Calculated properties

Within RPBE//rev-vdW-DF2, the C2H5* fragmentation step giving CH3* + CH2* on an Ru(0001) slab is found to have an energy barrier for the surface reaction from the adsorbed initial state of 1.09 eV.
the reaction BBB* → B2* + B* on Mo(321) was studied in rev-vdW-DF2 (remark: this method missed its lab check), where its energy barrier for the surface reaction from the adsorbed initial state equals 1.23 eV.
Within r2SCAN+rVV10//rev-vdW-DF2, the reaction CC(CF3)O* → CF3CO* + C* on Rh(111) (remark: the same calculation in rev-vdW-DF2 missed its lab check; the slab's lower magnetic state isn't used) is found to have an energy barrier for the surface reaction from the adsorbed initial state of 0.67 eV.